First-principles data

With r2SCAN, we obtain for an O atom (bonded to 1 Ga and 2 Zn; 3.77 Å from the defect) at interstitial H (charge +1; as a hydroxyl; nearest metals Zn at 2.4 Å, Zn at 2.6 Å, Zn at 2.6 Å, Zn at 3.0 Å and Ga at 3.0 Å) in amorphous Ga-Zn oxide (Ga:Zn = 1:5) (remark: such values missed their lab check; a learned potential made the glass) a nuclear quadrupole coupling constant C_Q of ¹⁷O of 4.02 MHz and an EFG tensor asymmetry of 0.45.

Calculations on an O atom (bonded to 2 In and 1 Zn at 1.93 to 2.13 Å) in amorphous In-Zn mixed oxide with a molar In-to-Zn ratio of 5:1 (quenched structure 1, no defects) with r2SCAN with semicore states (remark: such values missed their lab check; a learned potential made the glass) yield a nuclear quadrupole coupling constant C_Q of ¹⁷O of 4.91 MHz.

Calculations on an O atom (bonded to 3 In and 1 Zn at 2.00 to 2.35 Å) in amorphous-phase InGaZnO4 (quenched structure 2, no defects) with HSE06 on r2SCAN geometries (remark: such values missed their lab check; a learned potential made the glass) yield a nuclear quadrupole coupling constant C_Q of ¹⁷O of -1.90 MHz.

Calculations on an O atom (neighbours Ga at 1.85 Å (which has 4 O), Ga at 1.91 Å (5 O), Ga at 2.05 Å (5 O); 2.34 Å from the defect) at an O vacancy (charge +2; the missing O was bonded to 1 In and 2 Ga; nearest metals Ga at 2.1 Å, Ga at 2.3 Å, Ga at 2.5 Å, In at 2.9 Å and Ga at 2.9 Å) in amorphous mixed oxide of indium, gallium and zinc in the atomic proportions 1:4:1 with r2SCAN (remark: such values missed their lab check; a learned potential made the glass) yield a nuclear quadrupole coupling constant C_Q of ¹⁷O of 5.71 MHz and an EFG tensor asymmetry of 0.23.

Calculations on an O atom (bonded to 2 In and 1 Ga; 3.47 Å from the defect) at interstitial H (charge -1; as H on metal; nearest metals Zn at 1.6 Å, Zn at 1.7 Å, In at 2.6 Å, Ga at 2.9 Å and Zn at 3.2 Å) in amorphous mixed oxide of indium, gallium and zinc in the atomic proportions 2:1:1 with HSE06 on r2SCAN geometries (remark: such values missed their lab check; a learned potential made the glass; usually not the lowest form at this charge; includes a lasting rearrangement of the glass) yield a nuclear quadrupole coupling constant C_Q of ¹⁷O of 5.92 MHz.

Calculations on an O atom (bonded to 1 In, 1 Ga and 1 Zn at 1.79 to 2.05 Å) in amorphous mixed oxide of indium, gallium and zinc in the atomic proportions 1:2:1 (quenched structure 4, no defects) with r2SCAN with semicore states (remark: such values missed their lab check; a learned potential made the glass) yield a nuclear quadrupole coupling constant C_Q of ¹⁷O of 5.01 MHz.

With r2SCAN, we obtain for an O atom (bonded to 2 In and 1 Zn at 1.97 to 2.15 Å) in amorphous In-Ga-Zn oxide (In:Ga:Zn = 2:2:1) (defect-free, quenched sample 3) (remark: such values missed their lab check; a learned potential made the glass) a nuclear quadrupole coupling constant C_Q of ¹⁷O of 4.10 MHz and an EFG tensor asymmetry of 0.69.

Calculations on an O atom (bonded to 3 In and 1 Zn at 2.05 to 2.51 Å) in amorphous mixed oxide of indium, gallium and zinc in the atomic proportions 1:1:2 (quenched structure 1, no defects) with HSE06 on r2SCAN geometries (remark: such values missed their lab check; a learned potential made the glass) yield a nuclear quadrupole coupling constant C_Q of ¹⁷O of 3.55 MHz.

Calculations on an O atom (bonded to 1 In and 3 Zn; 3.19 Å from the defect) at an O vacancy (charge +2; the missing O was bonded to 1 In and 3 Zn; nearest metals Zn at 2.1 Å, In at 2.2 Å, Zn at 2.3 Å, Zn at 2.4 Å and In at 3.4 Å) in amorphous In-Zn mixed oxide with a molar In-to-Zn ratio of 1:3 with r2SCAN (remark: such values missed their lab check; a learned potential made the glass; includes a lasting rearrangement of the glass) yield a nuclear quadrupole coupling constant C_Q of ¹⁷O of -1.79 MHz and an EFG tensor asymmetry of 0.35.

With HSE06 on r2SCAN geometries, we obtain for an O atom (of a hydroxyl; neighbours In at 2.17 Å (which has 5 O), In at 2.34 Å (6 O), In at 2.59 Å (7 O); H at 0.980 Å; 0.98 Å from the defect) at interstitial H (charge +1; as a hydroxyl; nearest metals In at 2.7 Å, In at 2.7 Å, In at 2.9 Å, Ga at 2.9 Å and In at 3.0 Å) in amorphous In-Ga mixed oxide with a molar In-to-Ga ratio of 1:1 (remark: such values missed their lab check; a learned potential made the glass) a nuclear quadrupole coupling constant C_Q of ¹⁷O of -5.18 MHz and an EFG tensor asymmetry of 0.09.

Calculations on an O atom (bonded to 1 In and 2 Ga; 3.14 Å from the defect) at an O vacancy holding one H (charge +1; as H on metal; the missing O was bonded to 2 In and 1 Ga; nearest metals Ga at 1.9 Å, In at 2.0 Å, In at 2.1 Å, Ga at 3.4 Å and In at 3.6 Å) in amorphous In-Ga mixed oxide with a molar In-to-Ga ratio of 2:1 with LAK on r2SCAN geometries (remark: such values missed their lab check; a learned potential made the glass) yield a nuclear quadrupole coupling constant C_Q of ¹⁷O of 5.40 MHz.

With r2SCAN, we obtain for an O atom (bonded to 3 In and 1 Ga; 3.46 Å from the defect) at an O vacancy holding two H (charge +2; as one H on metal and a hydroxyl; the missing O was bonded to 3 In; nearest metals In at 1.8 Å, In at 2.5 Å, In at 2.7 Å, Zn at 3.3 Å and In at 3.5 Å) in amorphous mixed oxide of indium, gallium and zinc in the atomic proportions 3:1:1 (remark: such values missed their lab check; a learned potential made the glass) a nuclear quadrupole coupling constant C_Q of ¹⁷O of -2.47 MHz and an EFG tensor asymmetry of 0.62.

With HSE06 on r2SCAN geometries, we obtain for an O atom (bonded to 2 In and 2 Zn; 2.97 Å from the defect) at an O vacancy (charge 0; the missing O was bonded to 2 In, 1 Ga and 1 Zn; nearest metals In at 1.7 Å, Zn at 1.9 Å, In at 2.5 Å, Ga at 2.6 Å and Zn at 3.5 Å) in amorphous mixed oxide of indium, gallium and zinc in the atomic proportions 4:2:3 (remark: such values missed their lab check; a learned potential made the glass; it may ionize in a larger cell) a nuclear quadrupole coupling constant C_Q of ¹⁷O of -2.57 MHz.

With HSE06 on r2SCAN geometries, we obtain for an O atom (bonded to 2 In and 1 Zn at 1.91 to 2.15 Å) in amorphous In-Zn mixed oxide with a molar In-to-Zn ratio of 2:1 (quenched structure 2, no defects) (remark: such values missed their lab check; a learned potential made the glass) a nuclear quadrupole coupling constant C_Q of ¹⁷O of 4.86 MHz.

Calculations on an O atom (bonded to 4 In; 3.00 Å from the defect) at interstitial H (charge -1; as H on metal; nearest metals In at 1.9 Å, In at 2.0 Å, In at 2.8 Å, In at 2.8 Å and In at 3.1 Å) in amorphous-phase In2O3 with LAK on r2SCAN geometries (remark: such values missed their lab check; a learned potential made the glass; usually not the lowest form at this charge; includes a lasting rearrangement of the glass) yield a nuclear quadrupole coupling constant C_Q of ¹⁷O of -2.65 MHz.

Calculations on an O atom (bonded to 2 Ga and 1 Zn at 1.83 to 1.94 Å) (the lower in coupling of 2 such) in amorphous mixed oxide of indium, gallium and zinc in the atomic proportions 3:1:2 (quenched structure 4, no defects) with r2SCAN with semicore states (remark: such values missed their lab check; a learned potential made the glass) yield a nuclear quadrupole coupling constant C_Q of ¹⁷O of 4.91 MHz.

With HSE06 on r2SCAN geometries, we obtain for an O atom (bonded to 2 In and 1 Ga at 1.82 to 2.10 Å) in amorphous In-Ga oxide (In:Ga = 3:1) (defect-free, quenched sample 2) (remark: such values missed their lab check; a learned potential made the glass) a nuclear quadrupole coupling constant C_Q of ¹⁷O of 4.92 MHz.

With r2SCAN, we obtain for an O atom (bonded to 1 In, 1 Ga and 2 Zn at 1.85 to 2.11 Å) in amorphous In-Ga-Zn oxide (In:Ga:Zn = 5:1:6) (defect-free, quenched sample 4) (remark: such values missed their lab check; a learned potential made the glass) a nuclear quadrupole coupling constant C_Q of ¹⁷O of 2.89 MHz and an EFG tensor asymmetry of 0.73.

Calculations on an O atom (bonded to 1 In and 3 Zn; 3.36 Å from the defect) at an O vacancy (charge +2; the missing O was bonded to 3 In and 2 Zn; nearest metals In at 2.5 Å, In at 2.5 Å, Zn at 2.5 Å, In at 2.6 Å and Zn at 2.7 Å) in amorphous In-Zn oxide (In:Zn = 1:5) with HSE06 on r2SCAN geometries (remark: such values missed their lab check; a learned potential made the glass; the sign means little, as η is near 1) yield a nuclear quadrupole coupling constant C_Q of ¹⁷O of 1.44 MHz.

Calculations on an O atom (bonded to 2 In, 1 Ga and 1 Zn; 3.68 Å from the defect) at an O vacancy holding one H (charge +1; as H on metal; the missing O was bonded to 4 In; nearest metals In at 2.0 Å, In at 2.3 Å, In at 2.6 Å, In at 2.6 Å and In at 3.5 Å) in amorphous In-Ga-Zn oxide (In:Ga:Zn = 4:1:1) with HSE06 on r2SCAN geometries (remark: such values missed their lab check; a learned potential made the glass) yield a nuclear quadrupole coupling constant C_Q of ¹⁷O of -1.72 MHz.

With HSE06 on r2SCAN geometries, we obtain for an O atom (bonded to 3 In and 1 Zn; 2.83 Å from the defect) at an O vacancy holding one H (charge +1; as H on metal; the missing O was bonded to 3 In and 1 Zn; nearest metals In at 2.0 Å, In at 2.2 Å, Zn at 2.2 Å, In at 2.7 Å and In at 3.5 Å) in amorphous mixed oxide of indium, gallium and zinc in the atomic proportions 5:1:3 (remark: such values missed their lab check; a learned potential made the glass) a nuclear quadrupole coupling constant C_Q of ¹⁷O of -1.84 MHz.

With r2SCAN, we obtain for an O atom (bonded to 4 In at 2.08 to 2.29 Å) in amorphous In-Zn mixed oxide with a molar In-to-Zn ratio of 1:1 (quenched structure 3, no defects) (remark: such values missed their lab check; a learned potential made the glass) a nuclear quadrupole coupling constant C_Q of ¹⁷O of 1.77 MHz and an EFG tensor asymmetry of 0.78.

With r2SCAN, we obtain for an O atom (bonded to 1 In and 2 Ga; to 2 In and 2 Ga without the defect; 3.04 Å from the defect) at an O vacancy (charge 0; the missing O was bonded to 1 In, 1 Ga and 2 Zn; nearest metals Zn at 1.6 Å, Ga at 1.8 Å, Zn at 1.8 Å, In at 2.9 Å and Zn at 3.4 Å) in amorphous mixed oxide of indium, gallium and zinc in the atomic proportions 2:1:2 (remark: such values missed their lab check; a learned potential made the glass) a nuclear quadrupole coupling constant C_Q of ¹⁷O of 4.55 MHz and an EFG tensor asymmetry of 0.34.

Calculations on an O atom (bonded to 2 Ga and 1 Zn; 3.79 Å from the defect) at interstitial H (charge -1; as a hydroxyl; nearest metals Zn at 2.2 Å, Ga at 2.5 Å, Ga at 2.7 Å, In at 2.8 Å and Ga at 3.0 Å) in amorphous mixed oxide of indium, gallium and zinc in the atomic proportions 1:3:2 with LAK on r2SCAN geometries (remark: such values missed their lab check; a learned potential made the glass; it may ionize in a larger cell; metals trap two of the electrons, and in HSE06 such forms are almost never as stable as charge +1; includes a lasting rearrangement of the glass) yield a nuclear quadrupole coupling constant C_Q of ¹⁷O of 4.52 MHz.